First-principles data

At the r²SCAN+D3(BJ)-ATM+SOC level, Y2Zr2N3 (C2/m) shows a near-Fermi-level density of states (DOS, window half-width ≈ 0.2 eV) of 0.346 states/eV per atom. According to r²SCAN, the (10-10) surface of GdPdTl (P-62m) (6.7 Å film) has a near-Fermi-level density of states (DOS, window half-width ≈ 0.2 eV) of 0.730 states/eV per atom, a spin polarization near the Fermi level of 27.05 % and a largest on-site spin moment of 7.335 μB. At the HSE06 level, the (10-10) surface of ScMnGe (P-62m) (5.6 Å film) shows a near-Fermi-level density of states (DOS, window half-width ≈ 0.2 eV) of 0.332 states/eV per atom, a spin polarization near the Fermi level of -5.54 % and a largest on-site spin moment of 4.011 μB. At the HSE06 level, the (110) surface of CoNi2Cu2Al5 (P4mm) (6.1 Å film) (remark: doubtful) shows a near-Fermi-level density of states (DOS, window half-width ≈ 0.2 eV) of 0.249 states/eV per atom. According to r²SCAN, the (110) surface of Nb5Cu (P4/mmm) (4.7 Å film) has a near-Fermi-level density of states (DOS, window half-width ≈ 0.2 eV) of 1.229 states/eV per atom. At the PBEsol level, the (100) surface of Rh4Ni5 (I4/mmm) (3.9 Å film) shows a near-Fermi-level density of states (DOS, window half-width ≈ 0.2 eV) of 1.759 states/eV per atom, a spin polarization near the Fermi level of -33.67 % and a largest on-site spin moment of 0.960 μB. According to HSE06, the (110) surface of Cu3AsTe4 (Pmn21) (10.9 Å film) has a near-Fermi-level density of states (DOS, window half-width ≈ 0.2 eV) of 0.423 states/eV per atom. According to rMS-RPBEl, the (100) surface of SrInN (P4/nmm) (9.6 Å film) (remark: doubtful) has a near-Fermi-level density of states (DOS, window half-width ≈ 0.2 eV) of 0.257 states/eV per atom. According to PBEsol, the (110) surface of LaYAl2 (P4/mmm) (20.6 Å film) has a near-Fermi-level density of states (DOS, window half-width ≈ 0.2 eV) of 0.523 states/eV per atom. At the HSE03+SOC level, W2CoPt (I4/mmm) shows a near-Fermi-level density of states (DOS, window half-width ≈ 0.2 eV) of 0.517 states/eV per atom and an average band velocity magnitude at EF of 5.692 10⁵ m/s. According to PBEsol, IrCo4Pt (P-3m1) has a near-Fermi-level density of states (DOS, window half-width ≈ 0.2 eV) of 1.083 states/eV per atom, a spin polarization near the Fermi level of -35.34 %, a VRH shear modulus G of 132.9 GPa, a modulus of elasticity (Hill average) of 340.3 GPa, a C11 of 496.5 GPa and a C12 of 177.8 GPa. At the LDA level, the (001) surface of TiV2Si6 (C222) (12.8 Å film) shows a near-Fermi-level density of states (DOS, window half-width ≈ 0.2 eV) of 0.640 states/eV per atom.